formula & space group & system & method & remark & result \\
\hline
Bi2 Pt1 Sr3 & Pnma & - & r2SCAN+rVV10 & - & volume 32.8 Å3/atom \\
ordered Sr$_{0.8}$Ca$_{0.2}$O & C2/m & - & r2SCAN meta-GGA & - & formation energy -3.02 eV/atom \\
IrAl31Bi16Sb16 & C2 & - & r2SCAN+rVV10 & - & formation energy -0.07 eV/atom \\
Na4 O5 Te1 & P-1 & neutral vacancy on the O sublattice, O-rich conditions & r2SCANh & - & formation energy E$_{f}$ 3.10 eV \\
bismuth tungsten oxide (110) surface & Aea2 & - & r2SCAN meta-GGA & - & specific surface energy 0.66 J/m2 \\
Cu2CdGeTe3Se & Cm & - & the study of doping limits (r2SCAN+rVV10, against HSE06's band edges) & - & CBM energy minus n-type Fermi-level pinning energy 0.21 eV; E$_{F}$ − E$_{V}$ at the p-type doping limit -0.15 eV; minimum of the electron and hole doping limits -0.15 eV \\
ordered NdTe$_{0.2}$Se$_{0.8}$ & C2/m & - & r2SCAN+rVV10 & 4f moments left out & magnetic moment 0.00 μB/atom \\
Cd2SiS4 & I-4 & (110) surface & r2SCAN meta-GGA & - & specific surface energy 0.46 J/m2 \\
Ca2GdO3 & P-3m1 & (0001) surface & r2SCAN meta-GGA & - & specific surface energy 1.05 J/m2 \\
Ag1 Er1 S2 & I4$_{1}$md & - & r2SCAN+rVV10 & - & crystal density 6.67 g/cm^3; energy relative to the most stable decomposition products 15 meV atom⁻¹ \\
Rh7 Sb6 Y4 & Im-3m & - & r2SCAN meta-GGA & - & volume 19.7 Å3/atom \\
MgAg7Zn4 & P-1 & - & r2SCAN meta-GGA & - & magnetic moment 0.00 μB/atom \\
Ta4Nb2C5 & C2/m & - & GGA-PBEsol & - & bulk modulus B 279 GPa \\
ordered Mg$_{1.5}$Zn$_{0.5}$Au$_{3}$ & P2$_{1}$/m & - & r2SCAN meta-GGA & - & volume 17.1 Å3/atom \\
Dy1 H2 I1 & R-3m & - & HSE06 hybrid DFT & 4f levels left out & calculated E$_{gap}$ 2.26 eV \\
potassium metaantimonate & Fd-3m & - & r2SCAN+rVV10 & - & magnetic moment 0.00 μB/atom \\
Sc3GaO6 & R-3 & - & a learned potential, on slabs that it relaxed and DFT didn't & - & average surface energy of the equilibrium crystal shape from slabs relaxed with a machine-learned potential rather than DFT 1.64 J/m2; surface area share of the dominant form in the equilibrium morphology (slabs relaxed by ML potential, not DFT) 40 %; flatness of the Wulff polyhedron based on surface slabs relaxed only with a machine-learned force field 1.09; elongation of the equilibrium crystal shape from slabs relaxed with a machine-learned potential rather than DFT 1; sphericity of the equilibrium crystal shape from slabs relaxed with a machine-learning potential rather than DFT 0.931 \\
Ir1 O1 Ti3 & I4/mcm & - & r2SCAN meta-GGA & - & formation energy -1.59 eV/atom \\
alpha-MgPd3 & I4/mmm & interstitial O & r2SCAN meta-GGA & - & O binding energy (one added atom) 0.73 eV; partial atomic volume of a single added O atom 8.8 Å³; total magnetic moment of the cell with one extra O atom relative to the pristine cell 0.00 μB \\
MoSi2-type FeAl2 & I4/mmm & - & r2SCAN meta-GGA & - & volume 12.7 Å3/atom \\
Ba8Zr7TaO24 & Pm-3m & - & r2SCAN0 & - & maximum local moment m$_{max}$ 0.15 μB; magnetic polarization J 0.02 T \\
B1 Co1 W1 (112) surface & Pnma & - & r2SCAN meta-GGA & on (112), next to Co and W & r²SCAN co-adsorption energy of adjacent H$_{2}$O fragments -2.16 eV \\
Nb36 O96 Sn1 Sr5 & Pm & - & HSE06 hybrid DFT & - & calculated E$_{gap}$ 3.11 eV \\
Fe4 Ni5 Zn1 & Pmmm & - & r2SCAN meta-GGA & - & formation energy -0.11 eV/atom \\
Cu1 Pd1 Rb1 Se5 & P2$_{1}$/m & neutral vacancy on the Cu sublattice, Cu-rich conditions & r2SCAN meta-GGA & - & formation energy E$_{f}$ 0.94 eV \\
Ba3 O4 Zn1 & R-3c & - & HSE06 hybrid DFT & - & formation energy -2.31 eV/atom \\
Cu1 F4 Na2 & P2$_{1}$/c & - & r2SCAN+U+rVV10 & - & crystal density 3.75 g/cm^3; energy relative to the most stable decomposition products -16 meV atom⁻¹ \\
Al1 Ga1 Mg1 S4 & I-4 & - & r2SCAN meta-GGA & - & formation energy -1.23 eV/atom \\
Ca1 Pb3 Se4 & Cmmm & - & r2SCAN meta-GGA & - & formation energy -1.07 eV/atom \\
Fe1 P18 Sb18 Sc35 & P3m1 & element: Fe & r2SCAN meta-GGA & - & range of ⁵⁷Fe Mössbauer isomer shifts across sites 0.00 mm/s; ⁵⁷Fe Mössbauer quadrupole splitting ΔE$_{Q}$ 0.04 mm/s \\
BaPt2O6 & P-31m & - & a search for surface states (r2SCAN, from the crystal's gap and with no slab) & with no slab calculated & calculated E$_{g}$(surface, semilocal) 0.00 eV \\
rock salt radium oxide & - & spin-unpolarized & HSE06 hybrid DFT & - & volume 23.3 Å3/atom \\